With r2SCAN meta-GGA, we obtain for tantalum substituting for hafnium near the interface of amorphous HfO2 on amorphous SiO2 (distance to interface 2 = 0.1 Å, in a-HfO2, O coordination number 7) (remark: one site in one model; a metastable level in HSE06; the glass itself may hold the carrier; includes a wider rearrangement of the stack; the same calculation in HSE06 missed its lab check) a (+1/0) charge transition level above the VBM of amorphous HfO2 of 3.61 eV.
Calculations on O_i point defect near the interface of a-HfO2 on a-Al2O3 (d = 4.4 Å from interface 2 into a-HfO2, first shell: 1 Hf / 2 O (charge +2), 3 Hf (charge -2)) with TASK (remark: one site in one model; one charge is only metastable; the glass itself may hold the carrier; the same calculation in HSE06 missed its lab check) yield a (+1/0) charge transition level above the VBM of amorphous HfO2 of -0.10 eV.